Task: estimate the PW91 result for La3Ta2N3O4 [I-4m2, tetragonal] (-0.75% strain applied along the [110] axis).
Answer: calculated energy band gap 0.00 eV